bare (0001)-oriented ruthenium surface, surface Ru atom (bonded to 9 Ru, and to Cl of the adsorbate; level with the adsorbate-free surface's top heavy atom; one of 6 alike) beside reacted GaCl3 (split into ClGa (on Ru) and 2 × Cl (on Ru)), coverage 0.99 per nm² by RPBE ΔSCF on r2SCAN+rVV10 geometries (remark: its lab check passed, but had no case like this; other products may be lower) -> Fermi-referenced Ru 3d5/2 XPS binding energy calibrated to a single measured peak 279.76 eV, Ru 3d5/2 BE shift from the substrate signal -0.24 eV
bare RuAl(110), surface Ru atom (bonded to 6 Al and 4 Ru, and to 2 C of the adsorbate; 0.2 Å above the adsorbate-free surface's top heavy atom; one of 2 alike) beside intact adsorbed hexafluorobutadiene, coverage 1.00 per nm² by RPBE ΔSCF on r2SCAN+rVV10 geometries (remark: its lab check passed, but had no case like this; its calibration, in a metal, may not carry over; at best metastable, as a reacted form is lower) -> Fermi-referenced Ru 3d5/2 XPS binding energy calibrated to a single measured peak 279.13 eV